Calculated properties

ordered Ga0.5In0.5N (No. 156); GLLB-SC; directional harmonic mean hole mass ⟨1/mh*⟩⁻¹: 0.234 m0